We ran PBE on the (001) face of Rb₅H₄Cl (I4/mmm, no. 139) (d_slab = 9.3 Å) and found that its calculated Eg is 2.63 eV.
When ordered SnS₁.₅Se₀.₅ (Pm, no. 6) is calculated with PBE+D3(BJ), the mean nearest-neighbour (NN) distance of selenium for a coordination number of 3 is 2.698 angstrom.
We ran PBE on MoTi₂CN₂ (P6̄m2, no. 187) and found that its D(E) averaged from about 0.4 eV below to about 0.4 eV above EF is 0.564 states/eV per atom.
When a 2D sheet of ordered GeI₁.₂₅Br₀.₇₅ is calculated with PBEsol (remark: doubtful), the ionization energy is 5.84 eV.